Calculated properties

At the rev-vdW-DF2 level, the elementary step Al(CH3)2Cl(ads) + ZrBr4(ads) → Al(CH3)2BrCl(ads) + ZrBr3(ads) on Al-terminated D0_23 ZrAl3(110) (remark: the saddle is only one stage's, and another may be higher; a much lower path may exist; DFT didn't follow the whole path) shows a Zr-Br distance in the transition state (breaking bond) of 2.71 Å, a Al-Br distance in the transition state (forming bond) of 3.14 Å, a magnitude of the transition state's imaginary frequency (rigid slab) of 143 cm-1, a net Bader charge on the adsorbate in the transition state of -1.26 e and a zero-point correction to the forward barrier of 0.01 eV.